* reaction Ir(EtCp)(cod)* → Ir(cyclo[C(CHCH3)CHCHCHCH])(cod)* + H* on Ir(211) precovered with 7.7 CO per nm², 1.82 nm² cell, cod: 1,5-cyclooctadiene: r2SCAN+rVV10//rev-vdW-DF2 (remark: the same calculation in rev-vdW-DF2 missed its lab check on clean surfaces' barriers) activation barrier from the adsorbed reactant 0.53 eV
* reaction Ru(Me-amd)2(CO)2* → Ru(Me-amd)(CO)2* + Me-amd* on Al-terminated RuAl(100) precovered with 2.5 CH3 per nm², 1.61 nm² cell, Me-amd: N,N'-dimethylacetamidinate: RPBE//rev-vdW-DF2 (remark: the barrier may be far too high, as the path may not begin at the reactant's lowest pose; DFT didn't follow the whole path) activation barrier from the adsorbed reactant 0.62 eV
* H elimination from adsorbed SiH3CH3 to adsorbed SiH2CH3 on Si-terminated IrSi(011) (lattice axes b < a < c) carrying 5.1 F/nm², slab cell with a surface area of 1.57 nm²: r2SCAN+rVV10//rev-vdW-DF2 (remark: the same calculation in rev-vdW-DF2 missed its lab check on clean surfaces' barriers; it may split as it lands) activation barrier from the adsorbed reactant 0.03 eV
* reaction Mo((CH3)3CN)2(N(CH3)2)2* → Mo((CH3)3CN)(N(CH3)2)2* + (CH3)3CN* on Si-terminated tetragonal MoSi2(112) precovered with 4.8 H per nm², slab cell with a surface area of 1.65 nm²: RPBE//rev-vdW-DF2 (remark: the reactant is unbound in this method, so this means little) activation barrier from the adsorbed reactant 1.94 eV
* the reaction BH3* → BH2* + H* on Ru(0001) precovered with 23.6 B per nm², 1.02 nm² cell: RPBE//rev-vdW-DF2 (remark: the surface itself rearranges; the layer rearranges into a lower form than its reference; the layer has a lower arrangement that the search missed; the saddle has no imaginary mode on a rigid slab; counts from the reactant's rearranged layer; the top may be too high, as its layer is in a higher form than the reactant's; the search may have missed a lower arrangement of the layer) activation barrier from the adsorbed reactant 0.21 eV
* CH3CH2OH* dissociation to CH3CH2O* and H* on the PhEt-covered Mo(110) surface (1.7 PhEt/nm²), 1.75 nm² cell, PhEt: ethylbenzene: rev-vdW-DF2 (remark: this method missed its lab check on clean surfaces' barriers; the search may have missed a lower arrangement of the layer) activation barrier from the adsorbed reactant 0.15 eV, reverse activation barrier from the separately adsorbed products 1.76 eV
* the reaction Cu(P(CH3)3)* → Cu* + P(CH3)3* on Al/Cu-terminated η2-CuAl(001) (axes b < c < a): optB88-vdW//rev-vdW-DF2 (remark: the same calculation in rev-vdW-DF2 missed its lab check) activation barrier from the adsorbed reactant 0.77 eV
* *SiH3SiH2 → *SiH3 + *SiH2 on the Si-terminated (110) facet of Mo5Si3: optB88-vdW//rev-vdW-DF2 (remark: the same calculation in rev-vdW-DF2 missed its lab check) activation barrier from the adsorbed reactant 0.44 eV
* reaction Cu(cyclo[CCHCHCHCH])* → Cu* + cyclo[CCHCHCHCH]* on Al/Cu-terminated θ-CuAl2(101): RPBE//rev-vdW-DF2 activation barrier from the adsorbed reactant 0.66 eV
* H atom transfer from adsorbed CHNH to the Al-terminated NiAl(100) surface, leaving CNH*: RPBE//rev-vdW-DF2 activation barrier from the adsorbed reactant 1.89 eV
* dissociation of adsorbed Si2Cl6 into 2 adsorbed SiCl3 on the Si-terminated CoSi2(111) surface precovered with 16.1 Si per nm², slab cell with a surface area of 1.12 nm²: rev-vdW-DF2 (remark: this method missed its lab check on clean surfaces' barriers; a lower path, on which other bonds change too, may exist; only an estimate, as no saddle converged) activation barrier from the adsorbed reactant 1.38 eV, energy of the transition state relative to the gas-phase reactant 0.90 eV
* reaction Hf(HN(CH3)2)(N(CH3)2)3(NH2)* → Hf(N(CH3)2)3(NH2)* + HN(CH3)2* on Hf/N-terminated HfN(100): RPBE//rev-vdW-DF2 activation barrier from the adsorbed reactant 0.31 eV
* loss of one H atom from adsorbed CH3NC(CH3)O to the Cu(111) surface, leaving CH3C(O)NCH2* and H*: optB88-vdW//rev-vdW-DF2 (remark: the same calculation in rev-vdW-DF2 missed its lab check) activation barrier from the adsorbed reactant 1.49 eV
* dissociation of adsorbed C2H6 to adsorbed C2H5 and H on Sc/Si-terminated ScSi(010) (unit cell with c < a < b): RPBE//rev-vdW-DF2 activation barrier from the adsorbed reactant 1.39 eV, energy of the transition state relative to the gas-phase reactant 1.46 eV
* reaction AlH* → Al* + H* on Al-terminated D023-ZrAl3(110): rev-vdW-DF2 (remark: this method missed its lab check) activation barrier from the adsorbed reactant 0.38 eV
* reaction SiH3N(CH3)2* → SiH2N(CH3)2* + H* on Si-terminated C54-TiSi2(111) precovered with 3.9 (Cp) per nm², slab cell with a surface area of 1.82 nm²: rev-vdW-DF2 (remark: this method missed its lab check on clean surfaces' barriers; it may split as it lands; the layer has a lower arrangement that the search missed; getting through the layer probably has a higher barrier) activation barrier from the adsorbed reactant 0.60 eV
* the reaction HCOOH* → COOH* + H* on Rh(211) precovered with 5.6 Cl per nm², 1.07 nm² cell: r2SCAN+rVV10//rev-vdW-DF2 (remark: the same calculation in rev-vdW-DF2 missed its lab check on clean surfaces' barriers; the barrier may be too high, as the path starts above the reactants' lowest state; the slab's lower magnetic state isn't used) activation barrier from the adsorbed reactant 0.56 eV, energy of the transition state less that on the clean surface, both relative to the gas 0.92 eV
* the reaction H2O* → OH* + H* on Si-terminated HfSi(210) (axes b < c < a): optB88-vdW//rev-vdW-DF2 (remark: the same calculation in rev-vdW-DF2 missed its lab check) activation barrier from the adsorbed reactant 0.57 eV, energy of the transition state relative to the gas-phase reactant -0.41 eV
* the reaction SiH3Cl* → SiH2Cl* + H* on Ru/Si-terminated CsCl-type RuSi(110) precovered with 14.4 Si per nm², 0.97 nm² cell: r2SCAN+rVV10//rev-vdW-DF2 (remark: the same calculation in rev-vdW-DF2 missed its lab check on clean surfaces' barriers) activation barrier from the adsorbed reactant 0.73 eV, energy of the transition state relative to the gas-phase reactant 0.41 eV
* *CHCHCC → *C2H2 + *C2 on the Al-terminated (10-11) facet of Ni2Al3: optB88-vdW//rev-vdW-DF2 (remark: the same calculation in rev-vdW-DF2 missed its lab check) activation barrier from the adsorbed reactant 1.19 eV
* the reaction Al(acac)(CH3)2* → Al(CH3)2* + acac* on Ni(111), acac: acetylacetonate: RPBE//rev-vdW-DF2 (remark: a pose with a barely broken bond is lower; DFT didn't follow the whole path; the reactant is unbound in this method, so this means little) activation barrier from the adsorbed reactant 0.80 eV
* surface reaction SiH3CH3(a) → CH3(a) + SiH3(a) on Si-terminated TaSi2(10-12) with F preadsorbed at 15.7 atoms nm⁻², slab cell with a surface area of 1.53 nm²: RPBE//rev-vdW-DF2 (remark: the surface itself rearranges; the layer rearranges into a lower form than its reference; the layer has a lower arrangement that the search missed; the barrier may be too high, as the path starts above the reactants' lowest state; counts from the reactant's rearranged layer; the top may be too high, as its layer is in a higher form than the reactant's; the search may have missed a lower arrangement of the layer; may include a further rebuilding of the surface; the reactant is unbound in this method, so this means little) activation barrier from the adsorbed reactant 1.85 eV
* reaction SiH3Cl* → SiH2Cl* + H* on Si-terminated PtSi(011) (axes b < a < c) precovered with 3.8 CH2CHCH2 per nm², slab cell with a surface area of 1.58 nm²: optB88-vdW//rev-vdW-DF2 (remark: the same calculation in rev-vdW-DF2 missed its lab check on clean surfaces' barriers) activation barrier from the adsorbed reactant 0.70 eV, reverse activation barrier from the separately adsorbed products 1.37 eV, energy of the transition state relative to the gas-phase reactant 0.22 eV
* the reaction Al(CH3)F* → Al(CH3)* + F* on Pt(111): optB88-vdW//rev-vdW-DF2 (remark: the same calculation in rev-vdW-DF2 missed its lab check; a bond is so stretched that an adsorbate may be little more than its pieces) activation barrier from the adsorbed reactant 2.00 eV